Q: What does DFT (PBEsol) give for the (001) facet of tetragonal HfTi4N4 (#87) (d_slab = 6.3 Å)?
A: The density of states within about 0.2 eV of the Fermi energy is 0.404 states/eV per atom.